Formula, Symmetry, System, Theory, Remark, Result
GaInPAs, Cm, "hafnium atom occupying an indium lattice site (next to 3 As and 1 P), doped with 12.5% hafnium", DFT-PBE, "doubtful: the moment doesn't fit the electron count, so bands are partly filled on this k-mesh", net spin magnetisation per cell 0.780 μB; maximum local spin moment 0.288 μB
Al2GaEuAs, P3m1, "iron atom occupying an aluminum lattice site (7-fold site), 1/12 substitution", DFT-r2SCAN, -, net spin magnetisation per cell 45.49 μB; maximum local spin moment 6.808 μB
Zr3N2O3, Cmc2_1, "carbon atom occupying a nitrogen lattice site (4-fold site), doped with 25% carbon", DFT-PBEsol, -, net spin magnetisation per cell 1 μB; maximum local spin moment 0.217 μB
CdZn4S4Te, Cm, "Ga substituting for Zn (site 2 of 4), 1 in 12", PW91, doubtful, net spin magnetisation per cell 0.335 μB; maximum local spin moment 0.073 μB
MgLiH3, R3c, "neutral antisite lithium on the magnesium sublattice, cell size N_atoms = 70", DFT-r2SCAN, -, net spin magnetisation per cell 1 μB; maximum local spin moment 0.050 μB
Nb2LiNaO6, R3, "nitrogen atom occupying an oxygen lattice site (3-fold site), 1/24 substitution", DFT-PBEsol, -, net spin magnetisation per cell 1 μB; maximum local spin moment 0.547 μB
delafossite AgLuO2, R-3m, "lead atom occupying a silver lattice site, 1/7 substitution", DFT-r2SCAN, -, net spin magnetisation per cell 1 μB; maximum local spin moment 0.219 μB
InAl3N4, P-43m, "neutral vacant nitrogen site, cell size N_atoms = 32", SCAN, -, net spin magnetisation per cell 1 μB; maximum local spin moment 0.069 μB
Al3PAs2, C222, "neutral antisite aluminum on the arsenic sublattice (site 1 of 3), cell size N_atoms = 24", DFT (LDA), doubtful, net spin magnetisation per cell 0.395 μB; maximum local spin moment 0.032 μB
Ga3AlO6, Cm, "N substituting for O (site 3 of 6), 4.17% N", DFT-r2SCAN, -, net spin magnetisation per cell 1 μB; maximum local spin moment 0.518 μB
Si2CO6, C2, "neutral vacant silicon site, cell size N_atoms = 36", DFT-PBEsol, -, net spin magnetisation per cell 4 μB; maximum local spin moment 0.573 μB
orthorhombic lead chloride, -, "antimony atom occupying a lead lattice site, doped with 12.5% antimony", SCAN, -, net spin magnetisation per cell 1 μB; maximum local spin moment 0.328 μB
Ti2PbBaO6, Imm2, "iron atom occupying a titanium lattice site, doped with 12.5% iron", DFT-PBE, -, net spin magnetisation per cell 4 μB; maximum local spin moment 2.811 μB
lithium nickel vanadate (LiNiVO4), Cmcm, "mercury atom occupying a lithium lattice site, 1/4 substitution", vdW-DF-C09, -, net spin magnetisation per cell 7 μB; maximum local spin moment 1.443 μB
HfZrSi2O8, I-4m2, "N substituting for O (site 1 of 2), 4.17% N", DFT-PBE, -, net spin magnetisation per cell 1 μB
AlGaP2, P3m1, "lead atom occupying an aluminum lattice site (site 2 of 3), 1/9 substitution", DFT-HSE06, doubtful, net spin magnetisation per cell 0.999 μB
GeSi2N4, Pm, "neutral Ge vacancy (site 2 of 2), 28-atom cell", revPBE+D3(BJ), -, net spin magnetisation per cell 4 μB; maximum local spin moment 0.369 μB
titanium orthosilicate (TiSiO4), Cmmm, "neutral vacant silicon site, cell size N_atoms = 24", DFT-PBE, -, net spin magnetisation per cell 3.938 μB; maximum local spin moment 0.805 μB
AlGaN2, P3m1, "neutral vacant aluminum site, cell size N_atoms = 36", DFT-PBE, -, net spin magnetisation per cell 3 μB; maximum local spin moment 0.450 μB
TiZrBa2O6, Fm-3m, "neutral vacant oxygen site, cell size N_atoms = 30", DFT-PBE, doubtful: the cell isn't fully relaxed, net spin magnetisation per cell 1.264 μB; maximum local spin moment 0.253 μB
Ti2NiCoO6, R3, "neutral vacant titanium site (site 2 of 2), cell size N_atoms = 40", PW91, not the ground state, net spin magnetisation per cell 20 μB; maximum local spin moment 2.753 μB
K3ClI2, C2/m, "neutral vacant iodine site, 24-atom supercell, +2.4% in-plane biaxial strain, (11-20)-oriented in the ordered crystal's frame", DFT-r2SCAN, -, net spin magnetisation per cell 1 μB; maximum local spin moment 0.018 μB
diamond cubic Si, Fd-3m, "Al substituting for Si, 1 in 54", DFT-PBE, doubtful, net spin magnetisation per cell 0.157 μB; maximum local spin moment 0.007 μB
Al4Ni3Co, Im-3m, "neutral antisite nickel on the aluminum sublattice, cell size N_atoms = 32", DFT-PBEsol, doubtful, net spin magnetisation per cell 2.952 μB
Ga3InTe4, P3m1, "arsenic atom occupying a tellurium lattice site (site 2 of 4), 1/16 substitution", PBE+D3(BJ), doubtful, net spin magnetisation per cell 0.492 μB; maximum local spin moment 0.024 μB
Zr3S4Se2, -, "neutral vacant selenium site in a sheet, cell size N_atoms = 27", DFT (LDA), doubtful, net spin magnetisation per cell 0.499 μB; maximum local spin moment 0.045 μB
yttrium orthovanadate (YVO4), I4_1/amd, "titanium atom occupying a vanadium lattice site, 1/6 substitution", WC, -, net spin magnetisation per cell 1 μB; maximum local spin moment 0.169 μB
tetragonal BiOI, P4/nmm, "Sn substituting for Bi, 1 in 8", PBE+D3(BJ), -, net spin magnetisation per cell 0.921 μB; maximum local spin moment 0.265 μB
cattierite (cobalt disulfide), -, "selenium atom occupying a sulfur lattice site, doped with 12.5% selenium", optB88-vdW, doubtful, net spin magnetisation per cell 2.947 μB
InAlO3, R3c, "Pb substituting for Al, 1 in 8", DFT-PBEsol, doubtful, net spin magnetisation per cell 0.481 μB; maximum local spin moment 0.123 μB
Ga3InTe2Se2, P3m1, "neutral antisite gallium on the tellurium sublattice (next to 3 Ga), cell size N_atoms = 32", PBE+D3(BJ), "doubtful: the moment doesn't fit the electron count, so bands are partly filled on this k-mesh", net spin magnetisation per cell 0.708 μB; maximum local spin moment 0.083 μB
AlGa2In2N5, Imm2, "carbon atom occupying a nitrogen lattice site (next to 2 Al and 2 In), doped with 10% carbon", PBE+D3(BJ), "doubtful: the moment doesn't fit the electron count, so bands are partly filled on this k-mesh", net spin magnetisation per cell 0.875 μB; maximum local spin moment 0.208 μB